First-principles data

KBiSTe (R3m), R3m order with 50% unlike pairs; LDA; atomic volume 29.9 Å^3/atom
InGa2NAsP (Pm); PBEsol; calculated electronic band gap 0.00 eV
orthorhombic HfSn2 (No. 63), shear strain of +1.5% between the [001] and [010] directions; r2SCAN; calculated electronic band gap 0.00 eV
hexagonal AmCl3 (No. 176); MS-PBEl (remark: doubtful); density of electronic states g(E) within roughly 0.2 eV on either side of the Fermi level 1.824 states/eV per atom; spin polarization P close to the Fermi level 100 %
rhombohedral Hf2V3Os (No. 166); WC; atomic volume 15.9 Å^3/atom
orthorhombic SbAl2NAs2 (No. 44), at the lattice parameters of SbGa2NAs2; HSE06; density of electronic states g(E) within roughly 0.2 eV on either side of the Fermi level 0.236 states/eV per atom
orthorhombic Y4Al5Zn (No. 38), [100] axis strained uniaxially by +1%; r2SCAN; calculated electronic band gap 0.00 eV
YRu4Si6 (I-42m); r2SCAN; density of electronic states g(E) within roughly 0.4 eV on either side of the Fermi level 0.355 states/eV per atom
monoclinic Sc3AsOS2 (No. 12); r2SCAN; atomic volume 19.4 Å^3/atom
trigonal InGaN2 (No. 164); LDA; m_e* 0.10 mₑ
tetragonal Cs2MgSnTe4 (No. 121); PET-MAD-S 1.6 (machine-learned potential); E_form -0.97 eV per atom
monoclinic Ca8Te3SeF8 (No. 12), at the lattice parameters of Ca8Te3SeH8; r2SCAN (remark: doubtful); hole effective mass (harmonic mean over directions) 0.531 mₑ